Calculated properties

crystal & symmetry & system & theory & remark & result \\
\hline
ScSi & Cmcm & jump of one host Si atom into a neighboring Si vacancy, 2.43 Å jump with fractional vector 0, -0.16, -0.5 & PBEsol + a wind-force scattering model & the same calculation in r2SCAN missed its lab check; not relaxed in its magnetic state; its sign is often wrong in transition metals & electron-wind coefficient K = Z*_wind ρ for current along the jump (negative for a push along the electron flow) 125 μΩ cm \\
m-hafnium dioxide & - & Fe_i defect, charge +1, spin 3/2, about Ci symmetry, nucleus: O with 1 Fe at 2.01 Å and 3 Hf at 2.09 to 2.18 Å, 2.01 Å from the atom with the most spin, mean of 2 alike & r²SCAN on HSE06 geometries & the sign means little, as η is near 1 & electric quadrupole interaction constant eQV_zz/h of O-17 -1.42 MHz \\
alpha-quartz SiO2 & P3221 & interstitial H next to interstitial H, charge 0, C2 symmetry, atom: one of the defect's two H, with 1 H as neighbours & r²SCAN & - & single-atom spring constant k_max along the stiffest direction with all other atoms clamped 38.3 eV/Å²; on-site force constant along the intermediate principal axis (all other atoms fixed) 2.57 eV/Å²; self-force constant along the softest principal axis with the rest of the lattice frozen 0.86 eV/Å²; harmonic zero-point energy difference (H minus D) 67 meV \\
amorphous InGaZnO4 quenched at 3 K/ps & - & Zn atom (bonded to 5 O; 3.75 Å from the defect) at an O vacancy holding one H (charge -1; as H on metal; the missing O was bonded to 2 In, 1 Ga and 1 Zn; nearest metals Zn at 1.7 Å, Ga at 1.7 Å, In at 2.0 Å, In at 2.3 Å and Zn at 3.2 Å) & HSE06 on r²SCAN geometries & such values missed their lab check; a learned potential made the glass; it may ionize in a larger cell; metals trap two of the electrons, and in HSE06 such forms are almost never as stable as charge +1; the sign means little, as η is near 1 & ⁶⁷Zn quadrupole coupling constant (C_Q) -13.4 MHz \\
bare Ru(0001) & - & C atom (in C5H5Ru; bonded to H, 2 C and Ru; one of 5 alike) of the adsorbed product of the step RuCp2 → Ru(C5H5)* + C5H5*, coverage 0.99 per nm² & r²SCAN on r²SCAN+rVV10 geometries & the product may have lower forms & ground-state Bader charge of C -0.12 e; final-state partial charge on C from Bader analysis, including the charge of the core hole -1.24 e; screening electrons gained by the adsorbate with the core hole (Bader count, which overstates charge transfer) 0.85 \\
NH3 on GaAs(100)-(2×2) whose top layer is As dimers, each capped by one H & - & coverage 0.78 per nm², intact & RPBE-D3//r²SCAN+rVV10 & not checked against measurements & E_ads (negative for stable adsorption) -0.30 eV \\
vapor-phase abstraction reaction of MoO2I2 with hydrogen atoms producing MoO2I and HI & - & - & ωB97X-D3(BJ) & - & transition-state entropy at 298 K and 1 bar (relative to the separated reactants, doublet path) -102.0 J/(mol K); zero-point contribution to the transition-state enthalpy (relative to the separated reactants, doublet path) 11.6 kJ/mol \\
perovskite CaTiO3 with 1 Y for Ti and 1 Ta for Ti in 8 formula units & - & lowest arrangement found, stress-free, space group P1, pseudocubic axes a ≤ b ≤ c, single domain at 0 K and fixed strain & LDA & the same calculation in r2SCAN+rVV10 missed its lab check; the cell is polar, so this may be a frozen ferroelectric's response; r2SCAN+rVV10 overestimates undoped CaTiO3's permittivity & isotropic average of the static dielectric tensor 105; static ε_r (E ∥ a) 101; static permittivity ε_b 154; static dielectric constant along c 59.4 \\
Si27C18O45H54 model of organosilicate glass (SiCOH) with a methyl-to-silicon ratio of 2:3 & - & reaction Si-CH3 + H2O → Si-OH + CH4 of one molecule with one Si-CH3 bond, at one 1.83 Å bond picked for a low transition state, with the attacked Si bonded to 3 O and 1 C, and the leaving C to 3 H and 1 Si at angles of 110°, 111° and 113° to the bond, in the product & r²SCAN+rVV10 & the glass is a bond-switching model & Si···O separation of the attacked centre and the guest molecule's O 1.61 Å \\
beta-trisilicon tetranitride & P63/m & vanadium substituting for silicon, net spin 1 μB at charge 0 and 2 μB at charge -1 & r²SCAN & this method missed its lab check & (0/-) acceptor level above the valence band 2.37 eV; (0/-) acceptor level below the conduction band 2.62 eV \\
W (wolfram) & Im-3m & free-standing 1.75 nm thick (100) film, 11 atomic layers, 300 K, current along [011] & RPBE on rescaled r²SCAN geometries & not checked against measurements & G_ball/W 15.3 G₀/nm; area-normalized ballistic conductance 0.672 ×10¹⁵ S/m²; (G_bal/A)/(G_bal/A)_bulk 0.821; relative conductivity σ/σ_bulk (constant-τ approximation, same τ for both) 0.386 \\
hydrogenated a-C containing 36 atom % H (C96H54 supercell) & - & one N2 molecule & r²SCAN on r²SCAN+rVV10 geometries & not checked against measurements; the glass is a bond-switching model; for the intact gas, which may also react with the glass & median permeation activation energy E_P (5 cells, maximum along the most favorable pathway through the glass, measured from the free gas) 2.13 eV; median of E_TS − E_min for diffusion over 5 cells (TS: highest point of the easiest path through the glass, min: lowest-energy site) 1.74 eV \\
gas-phase dissociative ionization e⁻ + In(tBu)3 → In(tBu)2⁺ + tBu + 2 e⁻ & - & - & ωB97M-V//ωB97X-D3(BJ) & not checked against measurements & thermodynamic energy threshold E_thr at 0 K 7.64 eV \\
otherwise clean Al0.25Ga0.75N(10-10) & - & reaction Mg(C5H5)2(g) + NH2* → NH(MgC5H5)* + C5H6(g) (exchange with a surface group; the two bonds swap partners) at a surface Ga atom, a neighbouring N bears H, 1.29 nm² cell & r²SCAN+rVV10 & crowded by its periodic images; one random arrangement of the alloy; the saddle covers only a later part of the step & d(Mg–N) at the TS (bond formed) 2.02 Å; d(C–H) at the TS (bond formed) 1.20 Å; length of the shortest of 5 scissile Mg–C bonds in the TS geometry 3.16 Å; length of the longest of 5 scissile Mg–C bonds in the TS geometry 3.91 Å; transition-state interatomic distance of the N–H bond broken in the reaction 1.72 Å; lower bound on ν‡ (imaginary mode, absolute value) 264 cm^-1 \\
gas-phase ion-pair formation e⁻ + RuEt → Ru⁻ + C2H5⁺ + e⁻ & - & - & CCSD(T)//ωB97X-D3(BJ) & not checked against measurements; a species has a lower, rearranged form; an atom's spin-orbit lowering may be too small & thermodynamic energy threshold E_thr at 0 K 9.17 eV \\
α-arsenic(III) selenide & - & C_i defect, with the pure elements as reservoirs & HSE06 & a lower state may be missing; not checked against measurements & ΔH_f (E_F = E_VBM + E_g/2) 3.15 eV; thermodynamically stable charge state at E_F = E_VBM + E_g/2 0.00 e; formation energy in the +2 charge state with the Fermi level at the valence band maximum 2.27 eV; formation energy in the 0 charge state with the Fermi level at the valence band maximum 3.15 eV; formation energy in the -1 charge state with the Fermi level at the valence band maximum 4.37 eV; formation energy in the -2 charge state with the Fermi level at the valence band maximum 5.80 eV \\
dissociation of C2H3N3 into H⁺ and C2H2N3⁻ in aqueous solution & - & ligand, in any protonation state: 1,2,4-triazole & ωB97M-V/SMD//B3LYP-D4 with no outer waters and a literature proton hydration energy & this method missed its lab check; the method's mean absolute error on like measurements is 3.0 log units & negative base-10 logarithm of the acid dissociation constant at 25 °C 13.2; standard reaction free energy ΔG° at 25 °C 75.2 kJ mol⁻¹ \\
4H-carborundum & - & (V_C–V_C) defect complex, on the quasi-cubic site of C and the quasi-cubic site of C, net spin 0 μB at charge 0 and 1 μB at charge -1 & DD-r²SCAN & such values missed their lab check & emission FWHM at 0 K for electron capture in charge state 0 0.34 eV; emission linewidth at 0 K for hole capture by the -1 charge state 0.37 eV \\
an isolated pair of neutral Pt and Bi atoms & - & lowest electronic state found, relative to the separate atoms & scalar-relativistic Hartree-Fock & not checked against measurements; lacks spin-orbit coupling, which matters here & interaction energy at a separation of 1.2 Å 170.8 eV; interaction energy at a separation of 1.3 Å 112.1 eV; interaction energy at a separation of 1.4 Å 73.05 eV; interaction energy at a separation of 1.5 Å 47.50 eV; interaction energy at a separation of 1.6 Å 30.72 eV; interaction energy at a separation of 1.8 Å 12.10 eV \\
oxidative reaction between the HO2⁻ ion and the Si–H bond of Si(GeH3)2(SiH3)–H (model cluster for SiGe) in aqueous medium & - & 3 further explicit waters, etchant at 1 mol/L, multistep oxidation & LC-ωPBE-D3(BJ)/SMD//B3LYP-D4 & this method missed its lab check & reactant-complex free energy at 25 °C, referenced to the free reactants 31.7 kJ mol⁻¹; Gibbs free energy of the first transition state (Si-O bond formation) relative to the separated reactants at 25 °C 41.9 kJ mol⁻¹; ΔG(separated reactants → intermediate adduct) at 25 °C 28.0 kJ mol⁻¹; ΔG‡ of TS2 measured from the separated reactants at 25 °C (H–O formation with Si–H and O–O scission) 122.6 kJ mol⁻¹; G_rel of the product complex (25 °C, reference: infinitely separated reactants) -406.8 kJ mol⁻¹ \\
gas-phase ion-pair process e⁻ + CoF2(OH) → CoF2⁺ + OH⁻ + e⁻ & - & - & B2GP-PLYP-D3(BJ)//ωB97X-D3(BJ) & not checked against measurements & thermodynamic energy threshold E_thr at 0 K 11.49 eV \\
the reaction Al(CH3CH(CH2)CH3)2(CH3)* → Al(CH3CH(CH2)CH3)(CH3)* + CH3CH(CH2)CH3* on Al-terminated Al3Ti(110) & - & - & optB88-vdW//rev-vdW-DF2 & the same calculation in rev-vdW-DF2 missed its lab check & E_a from the adsorbed reactant 0.29 eV; saddle-point energy with respect to the gaseous reactant -0.81 eV \\
amorphous 1:1:2 indium-gallium-zinc oxide & - & O atom (bonded to 1 In and 2 Zn; 3.98 Å from the defect) at interstitial H (charge -1; as a hydroxyl; nearest metals Ga at 2.5 Å, In at 2.7 Å, Ga at 2.8 Å, In at 3.0 Å and Zn at 3.1 Å) & r²SCAN & such values missed their lab check; a learned potential made the glass; the structure isn't a minimum in HSE06; metals trap two of the electrons, and in HSE06 such forms are almost never as stable as charge +1; includes a lasting rearrangement of the glass; the sign means little, as η is near 1 & ¹⁷O quadrupole coupling C_Q (eQV_zz/h) 5.02 MHz; electric-field-gradient (EFG) asymmetry η 0.95 \\
gas-phase DEA channel InH3(py) + e⁻ → InH3⁻ + py & - & py: pyridine & r²SCAN-D4//ωB97X-D3(BJ) & not checked against measurements & thermodynamic energy threshold E_thr at 0 K 0.19 eV \\
gas-phase dissociation InCl2(Me-amd) → InCl2 + Me-amd & - & Me-amd: N,N'-dimethylacetamidinato & r²SCAN-D4//ωB97X-D3(BJ) & not checked against measurements & BDE at 0 K 3.26 eV \\
amorphous 1:2:1 indium-gallium-zinc oxide & - & Ga atom (bonded to 4 O at 1.80 to 1.88 Å), defect-free, quenched sample 1 & r²SCAN with semicore states & such values missed their lab check; a learned potential made the glass & quadrupole interaction constant C_Q of the ⁷¹Ga nucleus 20.5 MHz \\
In-Zn-O in the amorphous phase (In:Zn at. ratio 1:2) & - & O atom (bonded to 1 In and 3 Zn; 3.10 Å from the defect) at an O vacancy (charge 0; the missing O was bonded to 1 In and 3 Zn; nearest metals In at 1.9 Å, Zn at 2.0 Å, Zn at 2.5 Å, Zn at 2.6 Å and Zn at 3.3 Å) & LAK on r²SCAN geometries & such values missed their lab check; a learned potential made the glass; the structure isn't a minimum in HSE06; includes a lasting rearrangement of the glass & ¹⁷O quadrupole coupling C_Q (eQV_zz/h) 2.67 MHz \\
interstitial H in non-crystalline In-Zn oxide of metal ratio In:Zn = 1:3 & - & charge 0, with H bonded to Zn at 1.71 Å, Zn at 2.13 Å, and 2.48 Å from the nearest O & r²SCAN & a learned potential made the glass & net Bader charge of H -0.20 e \\
AlH3Cl surface species on a RuAl(100) slab with aluminum termination & - & - & rev-vdW-DF2 & this method missed its lab check & energy of formation from Al(s), HCl(g) and H2(g) -3.37 eV \\
polar o-HfO2 with 3.12% of the cations replaced by Mg and 1.56% of the O sites left vacant as compensation & - & (001) film at 0% biaxial strain, one quasi-random Hf31MgO63 cell, single domain, axis 1 the long one and 3 along the polarization as counted from fluorite & PBEsol & not checked against measurements & out-of-plane d33,f of a substrate-clamped film -3.11 pm/V \\
a-Al2O3 on a-In3GaZn2O8 & - & In atom (bonded to 4 O at 2.03 to 2.17 Å; 4.4 Å into the amorphous In3GaZn2O8 from the interface) in a stack & HSE06 ΔSCF & atoms' shifts narrowly missed their lab check; one small model of the interface & ΔBE(In 3d) vs. the amorphous In3GaZn2O8 interior mean 0.65 eV \\
TiSi2 (titanium disilicide) & Fddd & He_i defect, another low site, He next to 2 Ti and 1 Si, 1.34 Å from the nearest ideal Si site & RPBE on rescaled r²SCAN geometries & not checked against measurements & energy relative to the most stable r2SCAN site (He with 1 Ti and 2 Si neighbors, host Si displaced off the lattice sites) excluding zero-point energy 0.01 eV \\